DFT results

## Si3N4/GaN (polar faces), N atom (bonded to 2 Si at 1.61 to 1.64 Å with an angle of 142°; 2.7 Å from the defect's centre; 3.5 Å into the amorphous Si3N4 from the interface at the Ga face (0001) of GaN) at an N vacancy (charge 0; spin moment 1 μB; 5.1 Å into the amorphous Si3N4 from the interface at the Ga face (0001) of GaN) in a stack
PBEsol ΔSCF on HSE06 geometries results
remark: atoms' shifts narrowly missed their lab check; one small model of the interface; includes a wider rearrangement of the stack; atoms move off their sites; includes this model's interface dipole
initial-state component of the N 1s binding-energy shift, referenced to the average peak position inside the pristine GaN: -2.29 eV
ΔEB(N 1s), final-state component, referred to the average line inside the GaN in the defect-free structure: 0.50 eV

## amorphous HfO2/amorphous SiO2 stack sandwiched between TiN(001) electrodes with 1.7 additional oxygen atoms/nm², Si atom (bonded to 5 O at 1.63 to 1.81 Å; bonded to the added O; 3.8 Å into the amorphous SiO2 from the electrode's outer plane) at interstitial O (2.0 Å into the amorphous SiO2 from the electrode's outer plane) in a stack
PBEsol ΔSCF on r2SCAN geometries results
remark: atoms' shifts narrowly missed their lab check; one small model of the interface; the frozen core made Si's shifts 12% too large in test molecules
Si 2p core-level shift (CLS) referenced to the same atom in the defect-free cell: -0.97 eV
Si 2p chemical shift due to initial-state effects, relative to the same atom in the defect-free system: -0.62 eV
final-state component of the Si 2p CLS vs. the same atom in the defect-free cell: -0.35 eV

## the gas-phase dissociative electron attachment e⁻ + SiFBrI → SiFBr⁻ + I
ωB97M-V//ωB97X-D3(BJ) results
remark: not checked against measurements
thermochemical threshold at 0 K: 0.27 eV

## GaP (P63mc), I1 stacking fault on (0001)
LDA on r2SCAN geometries results
change in electron potential energy across the fault in the direction of the cation face: 0.007 eV

## RuAl (Pm-3m), 0.2 at.% excess Al
r2SCAN + dilute-defect thermodynamics results
remark: this method missed its lab check on diffusion in compounds; uses lower magnetic states in which it wasn't relaxed
effective diffusion activation energy at 300 °C, Al-site vacancy mechanism, E_f + Em: 5.69 eV
effective diffusion activation energy at 300 °C, Ru-site vacancy mechanism, E_f + Em: 3.12 eV
apparent diffusion activation energy at 300 °C, Al antisite–vacancy complex mechanism, formation plus migration: 3.22 eV
apparent diffusion activation energy at 300 °C, Ru antisite–vacancy complex mechanism, formation plus migration: 7.34 eV
Ea = E_f + Em for diffusion by the Ru interstitial mechanism at 300 °C, effective value: 5.82 eV

## *CF3CHO → *CF3CO + *H over Rh(111)
optB88-vdW//rev-vdW-DF2 results
remark: the same calculation in rev-vdW-DF2 missed its lab check
transition-state energy relative to the adsorbed reactant: 0.33 eV
transition-state energy referenced to the vapour-phase reactant: -0.95 eV

## iPrOH adsorbed on bare cubic TaN(100), distorted, coverage 0.65 per nm², intact
r2SCAN+rVV10 results
remark: the thin slab distorts; the surface is metastable, as it has a lower form
shortest O_ads–Ta_surf bond distance: 2.22 Å
largest change in C-O bond length on adsorption: 0.029 Å
largest change in O-H bond length on adsorption: 0.015 Å
largest change in C-C bond length on adsorption: -0.010 Å

## bare AlN(10-10), band of the Mo-Cl stretch of Cl bonded to Mo (mixed with the motion of the slab's own bonds; one mode per cell) at the reacting site after the step MoO2Cl2 → MoO2Cl* + Cl*, 0.9 nm² cell
GGA-PBEsol results
remark: the product may have lower forms; less sure, as it couples to atoms that were held
harmonic frequency: 411 cm⁻¹

## β-Si3N4 (P6_3/m), H_{i}-O_{i} pair, charge 0, spin 1/2, about C1 symmetry, nucleus: H with 1 O at 0.97 Å, part of the defect, 0.97 Å from the atom with the most spin
HSE06 results
remark: this charge is never the stable one
A_iso(¹H): -45.1 MHz
¹H anisotropic hyperfine constant b (A∥ = a + 2b): 32.0 MHz
local spin population from Voronoi analysis: 0.020 electrons
l = 0 projected spin population in the atom's PAW sphere: -0.011 electrons
p-orbital spin population in the atom's PAW sphere: 0.006 electrons

## *CH2C → *CHC + *H over Cu(111)
r2SCAN+rVV10//rev-vdW-DF2 results
remark: not checked against measurements
reaction energy relative to isolated adsorbed species, without coadsorbate interactions: 0.08 eV

## amorphous oxide with a metal composition of In:Ga:Zn = 1:1:2, O atom (neighbours Ga at 1.86 Å (which has 4 O), Zn at 2.06 Å (4 O), In at 2.12 Å (6 O), In at 2.23 Å (6 O)), defect-free, quenched sample 5
r²SCAN results
remark: not checked against measurements; a learned potential made the glass
initial-state ΔBE(O 1s) vs. the O mean in the defect-free film: 0.44 eV

## Ni3Sn (P6_3/mmc), r2SCAN structure
PBEsol + Boltzmann transport with a constant mean free path results
remark: the same calculation in r2SCAN missed its lab check; the mean Hall coefficient's sign depends on the scattering that is assumed; so anisotropic that a polycrystal's value can lie far from the mean
ordinary RH at 295 K (H ∥ a, low-field limit, negative if electron-like): -2.73 ×10⁻¹⁰ m³/C
ordinary part of the weak-field Hall coefficient at 295 K for H//c (RH < 0 if electron-like): 0.382 ×10⁻¹⁰ m³/C
orientation-averaged normal Hall coefficient at 295 K (low field, negative for n-type conduction): -1.70 ×10⁻¹⁰ m³/C

## Ru (Fm-3m), In on Ru's site at the intrinsic stacking fault on (111), relative to its site in the bulk
RPBE on rescaled r2SCAN geometries (VASP) results
remark: not checked against measurements; the reference site may not be converged
site energy ΔE in a hexagonal (ABA) stacking environment, 1.1 Å from the central plane of the planar defect: 0.731 eV
relative energy of the site with local cubic stacking at a distance of 3.2 Å from the middle of the fault: 0.182 eV
relative energy of the site with local cubic stacking at a distance of 5.4 Å from the middle of the fault: -0.085 eV

## quartz (SiO2) (P3_221), S_{O}-V_{O} pair, net spin 1 μB at charge +1 and 0 μB at charge 0, in a metastable form at charge 0
r²SCAN results
remark: one charge is never the lowest (negative U); from an extrapolated curve; such barriers missed their lab check, and real ones can be far lower
ΔEb for hole capture, q = 0 (classical, from potential energy curves along the configuration coordinate): 1.80 eV

## conversion of [WO2F2(OH)2]²⁻ and HF to [WO2F3(OH)]²⁻ and H2O in the aqueous phase
ωB97M-V/SMD//B3LYP-D4 with no outer waters results
remark: not checked against measurements, and ωB97M-V/SMD's mean absolute error on binding constants is 8.1 log units
decimal logarithm of the equilibrium constant K at 25 °C: 9.0
standard molar Gibbs energy of reaction at 25 °C: -51.6 kJ mol⁻¹

## InGaZnO4 (P2/m), Al_{Ga} defect, Ga and Zn ordered in rows, charge 0
r²SCAN results
remark: such values missed their lab check, which had only other elements
initial-state ΔBE(Ga 2p) vs. defect-free crystal (single atom at r = 3.1 Å from defect center): 0.04 eV
initial-state Zn 2p core-level binding-energy shift relative to the perfect crystal, averaged over 2 atoms 3.2 Å from the defect center: 0.05 eV
initial-state Ga 2p core-level binding-energy shift relative to the perfect crystal, averaged over 2 atoms 3.3 Å from the defect center: 0.01 eV
initial-state Zn 2p core-level binding-energy shift relative to the perfect crystal, averaged over 4 atoms 3.3 Å from the defect center: 0.01 eV
initial-state ΔBE(In 3d) vs. defect-free crystal (single atom at r = 3.6 Å from defect center): 0.00 eV

## Cl-passivated Si(001)-(2×1), reaction SiH4(g) + Cl* → SiH3* + HCl(g) (exchange with a surface group; the two bonds swap partners) at a surface Si atom, 2.36 nm² cell
transition-state theory on HSE06-D3(BJ)//r2SCAN+rVV10 results
remark: not checked against measurements; other bonds change too
log₁₀ of the rate of crossing the barrier from the gas, per free site, in s⁻¹, at p = 1 Torr and T = 400 °C: -10.0
log₁₀ of the rate of crossing the barrier from the gas, per free site, in s⁻¹, at p = 1 Torr and T = 600 °C: -6.9
log₁₀ of the rate of crossing the barrier from the gas, per free site, in s⁻¹, at p = 1 Torr and T = 800 °C: -4.9
log₁₀ of the rate of crossing the barrier from the gas, per free site, in s⁻¹, at p = 1 Torr and T = 1000 °C: -3.6

## a-SiCN:H with 39 at.% H (modeled as Si36N22C28H54), reaction Si-H + HF → Si-F + H2 of one molecule with one Si-H bond, at one 1.5 Å bond picked for a low product, with the attacked Si bonded to 1 H, 2 N and 1 C, and the leaving H to 1 Si
r2SCAN on r2SCAN+rVV10 geometries results
remark: barely checked against measurements; the glass is a bond-switching model; probably about 0.2 eV too low, to judge by coupled cluster on molecules
relative TS energy ΔETS (w.r.t. the gas-phase reactant and guest-free glass): 1.12 eV
activation energy relative to the molecule's lowest-energy state next to the bond: 1.42 eV

## adsorbed H2 on Mo(321) with preadsorbed H at 13.5 atoms/nm², 1.11 nm² cell
optB88-vdW//rev-vdW-DF2 results
remark: the same calculation in rev-vdW-DF2 missed its lab check on clean surfaces
adsorbate binding energy (negative = attractive): -0.12 eV

## O_i defect in amorphous In-Ga-Zn oxide, cation ratio In:Ga:Zn = 10:1:1, at a site where it rests at charge 0 as a peroxide ion, with O bonded to In at 2.23 Å, In at 2.25 Å, and O bonded to Zn at 1.97 Å, In at 2.26 Å, In at 2.41 Å, Fermi level at the conduction band minimum, against ½O2
HISS results
remark: a learned potential made the glass; not checked against measurements, and a related check on crystals missed; one site in one model
formation energy in charge state 0: 0.83 eV
formation energy in charge state -2: -0.72 eV

## gas-phase dissociative electron attachment e⁻ + WF5(OiPr) → WF4(OiPr)⁻ + F
B2GP-PLYP-D3(BJ)//ωB97X-D3(BJ) results
remark: not checked against measurements
thermochemical threshold at 0 K: 3.43 eV

## amorphous oxide with a metal composition of In:Ga:Zn = 2:1:2, O atom (bonded to 1 In, 1 Ga and 1 Zn; 3.01 Å from the defect) at an O vacancy holding one H (charge +1; as H on metal; the missing O was bonded to 2 In and 2 Zn; nearest metals Zn at 1.8 Å, Zn at 1.9 Å, In at 2.2 Å, In at 2.6 Å and Ga at 3.4 Å)
LAK on r2SCAN geometries results
remark: such values missed their lab check; a learned potential made the glass
C_Q(¹⁷O): 4.36 MHz

## amorphous In-Ga oxide (In:Ga = 1:2), O atom (bonded to 2 In and 1 Ga; 2.54 Å from the defect) at interstitial H (charge -1; as H on metal; nearest metals In at 1.8 Å, In at 2.0 Å, Ga at 2.8 Å, In at 3.0 Å and In at 3.6 Å)
r²SCAN results
remark: not checked against measurements; a learned potential made the glass; usually not the lowest form at this charge; includes a lasting rearrangement of the glass; without the cell's charged background, about 0.2 eV higher per unit of positive charge; with the core hole its sign may differ
initial-state ΔBE(O 1s) vs. the O mean in the defect-free film: -0.83 eV
initial-state ΔBE(O 1s) vs. the same atom without the defect: -0.57 eV

## monoclinic HfO2 (P21/c), interstitial Co, net spin 2 μB at charge +3 and 1 μB at charge +2
r²SCAN results
offset ΔQ of the potential energy curve minima for charge states +3 and +2: 1.79 amu^½ Å
largest single-atom relaxation between charge states +3 and +2: 0.06 Å

## aqueous-phase oxidation of GeH2(SiH3)-SiH3 (a model cluster for SiGe) with H2O2 at the Ge-Si bond, 3 further explicit waters, etchant at 1 mol/L, multistep oxidation
B3LYP-D4/C-PCM results
remark: this method missed its lab check; ωB97M-V's barriers for Ge and SiGe are far above those from measured etch rates
increase in Gibbs energy at 25 °C across the pair of points setting the barrier in ωB97M-V: 129.9 kJ mol⁻¹

## dissociative electron attachment to gas-phase AcOH producing CH3CO⁻ and OH, parent molecule: acetic acid
CCSD(T)//ωB97X-D3(BJ) results
remark: not checked against measurements
thermochemical threshold at 0 K: 4.20 eV

## the gas-phase dissociative ionization e⁻ + Ni(MeCp) → Ni⁺ + MeCp + 2 e⁻
B2GP-PLYP-D3(BJ)//ωB97X-D3(BJ) results
remark: not checked against measurements
thermochemical threshold at 0 K: 10.40 eV

## gaseous IrO(OH)2⁺, singlet, cation of: dihydroxooxoiridium
ωB97X-D3(BJ) results
zero-point energy: 0.837 eV
ω_min (harmonic): 114 cm⁻¹
highest harmonic frequency: 3720 cm⁻¹

## H_i defect in amorphous In-Ga-Sn oxide, cation ratio In:Ga:Sn = 4:1:1, 155-atom sample no. 1
HSE06 (relaxed in HSE06) + transition-state theory with r2SCAN prefactors results
remark: a learned potential made the glass; the activation energy is too high, to judge by measurements
activation energy Ea for diffusion of the defect with charge +1 between 100 and 400 °C: 1.31 eV
log10 of the Arrhenius prefactor of the diffusivity in cm²/s for charge +1 between 100 and 400 °C: -1.9

## hydroxylated (001) face of anatase-phase TiO2 bearing 4.7 terminal OH groups per square nanometer, surface Ti atom (bonded to 5 O, and to Cl of the adsorbate; 1.6 Å below the adsorbate-free surface's top heavy atom) beside the adsorbed product of the step O-H* + TiCl4 → O-TiCl3* + HCl, coverage 0.78 per nm²
r2SCAN ΔSCF on r2SCAN+rVV10 geometries results
remark: its lab check passed, but had no case like this; the real surface's full reconstruction is left out; its calibration, in a metal, may not carry over; the product may have lower forms; less sure for a transition metal in a compound
binding energy Eb of the titanium 2p3/2 level with respect to the vacuum level of the surface without adsorbates (calibrated to one measured line): 463.44 eV

## W(110) (clean surface), reaction Zr(NMe2)4 → C8H23N4Zr* + H* (by C-H scission; Zr(NMe2)4 = tetrakis(dimethylamido)zirconium), 1.13 nm² cell
optB88-vdW//r2SCAN+rVV10 results
remark: r2SCAN+rVV10 missed its lab check on barriers
ETS − EIS, with the adsorbed state as initial state (IS): 0.43 eV
apparent barrier (transition state vs. separated reactants): -3.09 eV

## isolated system of one neutral silicon atom and one neutral chlorine atom, lowest electronic state found, relative to the separate atoms
scalar-relativistic PBE0 results
remark: not checked against measurements
energy relative to the separated atoms at R = 0.125 Å: 11897.0 eV
energy relative to the separated atoms at R = 0.15 Å: 8693.4 eV
energy relative to the separated atoms at R = 0.2 Å: 5031.1 eV
energy relative to the separated atoms at R = 0.25 Å: 3161.9 eV
energy relative to the separated atoms at R = 0.3 Å: 2138.1 eV
energy relative to the separated atoms at R = 0.35 Å: 1543.5 eV